According to GW (G0W0 from PBE), WSiO<sub>4</sub> (P-42<sub>1</sub>m, tetragonal) has a computed electronic band gap of 0.3 eV. According to DFT (r2SCAN), YScAlN<sub>3</sub> (P3m1, trigonal) has a computed electronic band gap of 0.7 eV.